Simulation summary

compound & system & functional & remark & result \\
\hline
antipolar orthorhombic (Pbca) ZrO2 with uncompensated vacancies on 1.56% of the O sites & clamped to the polar phase's (111) plane at +2% biaxial strain, in its own lowest orientation, Zr32O63 cell & r2SCAN+rVV10 & - & effective coordination number of Zr 6.7; average bond length lav of Zr 2.162 angstrom; effective coordination number of O 3.4; average bond length lav of O 2.161 angstrom \\
o-ZrO2 (Pca2₁, polar) & +3% biaxial strain relative to the polar phase's (101) plane, lowest-energy orientation for this phase & r2SCAN+rVV10 & - & effective coordination number of Zr 6.5; average bond length lav of Zr 2.155 angstrom; effective coordination number of O 3.3; average bond length lav of O 2.157 angstrom \\
perovskite (PbTiO3)_8 containing 6 substitutional Zr at Ti positions & single special quasi-random cell, stress-free bulk, Cc & r2SCAN+rVV10 & not checked against measurements & effective coordination number of Zr 5.8; max. Zr displacement from ideal site 0.21 angstrom; mean distance between titanium and its coordinating neighbours 1.922 angstrom; d_min of Ti bonds 1.808 angstrom; effective coordination number of Ti 4.7; max. Ti displacement from ideal site 0.31 angstrom \\